Fe7Ni3 in C2/m, No. 12 by LDA -> DOS within ~0.2 eV of E_F 1.618 states/eV per atom, spin polarization around the Fermi energy 13.80 %, highest spin magnetic moment among all atomic sites 1.989 μB
GaPd8Ru2 in C2/m, No. 12 by vdW-DF -> DOS within ~0.4 eV of E_F 1.099 states/eV per atom
Nb5Ni3 in P4/mmm by r²SCAN -> volume 15.0 Å³ per atom
C7H5N3O6 in P-1, No. 2 by M06-2X -> theoretical VBM–CBM gap 6.73 eV
CuFe2ScZr2 in I4mm, No. 107, +3.6% (110) biaxial strain by GGA-PBEsol -> DOS within ~0.4 eV of E_F 0.796 states/eV per atom, total energy per atom referenced to zero strain 29.73 meV atom⁻¹, mean in-plane stress (negative in compression) 8.370 GPa
monoclinic As2Te3, +3% strain along [001], no Poisson relaxation by r2SCAN+D3(BJ) -> total energy per atom referenced to zero strain 3.250 meV atom⁻¹, uniaxial stress σ (positive in tension) 1.173 GPa
CoIr3 in I4/mmm, No. 139, -2% uniaxial strain parallel to [001] by GGA-PBEsol -> lattice constant a 3.772 Å, cell parameter along the c axis 7.367 Å, ρ 20.14 g cm⁻³, mean nearest-neighbor separation 2.636 Å, shortest bond length from Co to its first coordination sphere 2.636 Å, longest Co bond length in the first coordination shell 2.667 Å
FeRh5 in P4/mmm, No. 123, under 15 GPa by WC (remark: not the ground state) -> theoretical VBM–CBM gap 0.00 eV
MnP-type AsMo, +1.5% strain along [010], no Poisson relaxation by HSEsol -> DOS within ~0.2 eV of E_F 0.349 states/eV per atom, total energy per atom referenced to zero strain 3.130 meV atom⁻¹, uniaxial stress σ (positive in tension) 4.271 GPa
Co4NiRh in P3m1, No. 156 by LDA -> enthalpy of formation 0.07 eV per atom
GeNiTi in P4/nmm, No. 129 by MS-PBEl -> DOS within ~0.2 eV of E_F 0.478 states/eV per atom
6H-SZn by LDA -> electron effective mass m* 0.16 mₑ [lab value: SZn (phase not stated): electron mass 0.27 m_e]